Computed values

Compound & Symmetry & System & Theory & Result \\
\hline
KGaS2 & I-42d & - & HSE & computed band gap 3.8 eV \\
Mn2SeTe & P3m1 & on the lattice of Cd2SeTe & HSE & bulk modulus 32 GPa \\